DFT results

Within r2SCAN+rVV10, a film of bct In(110) on orthorhombic InI(010) is found to have a minimum interfacial distance of 3.47 angstrom and an interfacial dipole of -0.0611 eV.